Within HSEsol, tetragonal zircon BVO is found to have a theoretical band gap of 3.72 eV.